Computed values

- CuAg3Cd2Ge2S4Se4 (C2): PBEsol+D3(BJ) (remark: doubtful: it includes the strain energy of another functional's geometry) formation energy per atom -0.24 eV atom⁻¹
- TiV3W8 (#115): vdW-DF-C09 (remark: doubtful: it includes the strain energy of another functional's geometry) formation energy per atom 0.37 eV atom⁻¹